First-principles data

When holes in Ni2In-type strontium hydride is calculated with r²SCAN + spin-orbit coupling, the absolute Seebeck coefficient S(T = 600 K) at doping level N = 1e+18 cm⁻³ is 505 uV/K, the absolute Seebeck coefficient S(T = 600 K) at doping level N = 1e+19 cm⁻³ is 309 uV/K and the absolute Seebeck coefficient S(T = 600 K) at doping level N = 1e+20 cm⁻³ is 128 uV/K.
We ran r²SCAN + spin-orbit coupling on n-type carriers in Cd4TeSeS2 [I-42m, tetragonal] and found that its absolute Seebeck coefficient S(T = 300 K) at doping level N = 1e+18 cm⁻³ is -227 uV/K, its absolute Seebeck coefficient S(T = 300 K) at doping level N = 1e+19 cm⁻³ is -80 uV/K and its absolute Seebeck coefficient S(T = 300 K) at doping level N = 1e+20 cm⁻³ is -23 uV/K.
When n-type carriers in MoLa3N5 [I4/mcm, tetragonal] is calculated with HSE06 + spin-orbit coupling, the absolute Seebeck coefficient S(T = 600 K) at doping level N = 1e+18 cm⁻³ is -691 uV/K, the absolute Seebeck coefficient S(T = 600 K) at doping level N = 1e+19 cm⁻³ is -493 uV/K, the absolute Seebeck coefficient S(T = 600 K) at doping level N = 1e+20 cm⁻³ is -299 uV/K and the absolute Seebeck coefficient S(T = 600 K) at doping level N = 1e+21 cm⁻³ is -127 uV/K.
We ran r2SCAN meta-GGA on copper selenophosphate (Cu3PSe4) [I-42m, tetragonal] (temp. 300 K) and found that its median phonon mean free path for heat conduction is 110 nm, its thermal-conductivity-weighted median phonon group velocity is 2.5 km s⁻¹ and its median lifetime of heat-carrying phonons is 39 ps.